| Compound | Symmetry | System | Functional | Defect formation energy [eV] |
|---|---|---|---|---|
| tetragonal Sc₈Ta | I4/mmm | neutral Sc self-interstitial, tantalum-rich, 27 atoms/cell | PBEsol | 2.50 |
| hexagonal NaO | P6₃/mmc | neutral He interstitial, oxygen-rich, 32 atoms/cell | SevenNet-l3i5 (machine-learned potential) | 0.98 |